| Compound | Case | Functional | Remark | Core-level C 1s binding-energy shift (relative to C bonded to 3 C and Hf in gaseous Hf(MeCp)2Me(OMe)) [eV] |
|---|---|---|---|---|
| α-cristobalite SiO2(101) with 4.9 single silanols per nm² | C atom (in C13H17HfO4; bonded to O and 3 C) of the adsorbed product of the step O-Hf(MeCp)2(OMe)* + O3 → O-Hf(MeCp)(OMe)(MeCpO3)* (earlier: Hf(MeCp)2Me(OMe) binds at O-H and loses Me as CH4), coverage 0.61 per nm² | HSE06 ΔSCF on r2SCAN+rVV10 geometries | not checked against measurements; the product may have lower forms | 2.22 |